1. a-Ga-Zn-O (cation ratio Ga:Zn = 1:5), O atom (neighbours Zn at 1.88 Å (which has 2 O), Zn at 2.01 Å (3 O), Ga at 2.05 Å (5 O), Zn at 2.23 Å (4 O); 2.55 Å from the defect) at an O vacancy holding one H (charge 0; as H on metal; the missing O was bonded to 4 Zn; nearest metals Zn at 1.8 Å, Zn at 1.8 Å, Zn at 2.2 Å, Zn at 2.7 Å and Zn at 3.3 Å): r2SCAN (remark: not checked against measurements; a learned potential made the glass; it may ionize in a larger cell; this form is never the stable one in HSE06) isotropic hyperfine interaction constant of the ¹⁷O nucleus -57.1 MHz, principal ¹⁷O HFCC (smallest in magnitude) -45.6 MHz, intermediate-magnitude principal value of the ¹⁷O hyperfine tensor -45.8 MHz, largest-magnitude principal component of the oxygen-17 hyperfine interaction -79.9 MHz
2. SiGe:Sb (F-43m, N_Sb = 8.7×10²⁰ cm⁻³, 3.7% of Si sites), ordered alloy supercell, periodic charge-neutral doping, pristine r2SCAN lattice constants, SOC not included: TASK on r²SCAN geometries (remark: the same calculation in HSE06 missed its lab check) optical mass m_opt of the unperturbed host bands filled to the same electron concentration 0.362 mₑ, unscreened plasma frequency ħω_p (rigid-band model of the undoped host, same electron density) 1.82 eV
3. Al(hfac)(CH3)2 adsorbed on Cu(111), hfac: hexafluoroacetylacetonate: optB88-vdW//rev-vdW-DF2 (remark: the same calculation in rev-vdW-DF2 missed its lab check on binding energies) free energy of adsorption with harmonic vibrational contributions at 200 °C and 10 Pa 0.53 eV, free energy of adsorption with harmonic vibrational contributions at 300 °C and 10 Pa 0.80 eV, free energy of adsorption with harmonic vibrational contributions at 400 °C and 10 Pa 1.07 eV
4. CH2CCHCCH/Mo(110): detailed balance with unit sticking on RPBE//rev-vdW-DF2 (remark: the same calculation in rev-vdW-DF2 missed its lab check on binding energies) log10 of the thermal desorption rate constant k_des in s⁻¹ at 200 °C -27.6, log10 of the thermal desorption rate constant k_des in s⁻¹ at 300 °C -19.2, log10 of the thermal desorption rate constant k_des in s⁻¹ at 400 °C -13.4
5. HfSiO4 (hafnium silicate) (I4_1/amd), F–B complex (F_O–B_Si), charge 0, Cs symmetry, local vibrational mode: the 2nd highest of 3: RPBE at r²SCAN's lattice (remark: its lab check passed, but had no case like this; may lie within the host's longitudinal optical band) vibrational frequency in the harmonic approximation 1134 cm⁻¹
6. amorphous SiO2 with 4.1 OH/nm², reaction O-H* + Ru(tmm)(CO)3 → O-Ru(CO)3(tmm·H)* (Ru(tmm)(CO)3 = tricarbonyl(trimethylenemethane)ruthenium) at a full inhibitor layer of butylphosphonic acid (bound by BuPO3H2 + OH* → PC4H10O3* + H2O; 3.4 per nm²), 1.45 nm² periodic slab, gas held at 10 Pa: transition-state theory on rev-vdW-DF2//r²SCAN+rVV10 (remark: not checked against measurements; a structure isn't fully relaxed; from a constrained structure, not a true saddle; one patch of a glass that a learned potential made; the slab has a lower form; with estimated vibrations) log10 of the forward rate constant from the adsorbed state (s⁻¹) at 250 °C -23.0
7. gaseous TiF4(OMe2), name: (dimethyl ether)tetrafluorotitanium: ωB97M-V without VV10//ωB97X-D3(BJ) (remark: not checked against measurements) static isotropic electronic polarizability α_iso 9.73 Å^3
8. an O vacancy in amorphous InGaZnO4 of low density (4.75 g/cm³), 168-atom sample no. 1: HSE06 (relaxed in HSE06) + transition-state theory with r²SCAN prefactors (remark: a learned potential made the glass; not checked against measurements) log₁₀ Dq (cm² s⁻¹), q = +2, at 100 °C -22.6, log₁₀ Dq (cm² s⁻¹), q = +2, at 200 °C -18.1, log₁₀ Dq (cm² s⁻¹), q = +2, at 300 °C -15.2, log₁₀ Dq (cm² s⁻¹), q = +2, at 400 °C -13.1
9. amorphous InGaZnO_x (In/Ga/Zn molar ratio 1/1/2), O atom (bonded to 1 In and 2 Ga at 1.80 to 2.09 Å), defect-free, melt-quenched sample 2: LAK on r²SCAN geometries (remark: such values missed their lab check; a learned potential made the glass) electric quadrupole coupling constant C_Q of the O-17 nucleus 3.44 MHz
10. amorphous InGaZnO_x (In/Ga/Zn molar ratio 1/1/4), Zn atom (bonded to 5 O; 3.84 Å from the defect) at an O vacancy holding two H (charge +2; as one H on metal and a hydroxyl; the missing O was bonded to 2 Ga and 1 Zn; nearest metals Ga at 1.8 Å, Zn at 1.9 Å, Ga at 2.0 Å, Ga at 3.2 Å and Ga at 3.4 Å): r2SCAN (remark: such values missed their lab check; a learned potential made the glass; the sign means little, as η is near 1) C_Q (e²qQ/h) of ⁶⁷Zn -28.8 MHz, EFG asymmetry parameter η 0.94
11. monoclinic ZrO2 (P21/c), vacancy of Zr, net spin 0 μB at charge -2 and 1 μB at charge -3, in a metastable form at charge -3: r2SCAN (remark: one charge is never the lowest (negative U); one vibration describes it poorly; the host also self-traps holes; from an extrapolated curve; such barriers missed their lab check, and real ones can be far lower) classical h⁺ capture barrier (CCD curve crossing, q_initial = -3) 0.54 eV, Marcus hole-capture barrier, q = -3 0.24 eV
12. atomic oxygen adsorbed on ruthenium (0001) with iodine preadsorbed at 5.9 atoms/nm², supercell area of 1.02 nm²: rev-vdW-DF2 net atoms-in-molecules (AIM) charge of the adsorbate -0.86 e, adsorption-induced work function change 0.17 eV, maximum harmonic vibrational wavenumber of the adsorbate 486 cm⁻¹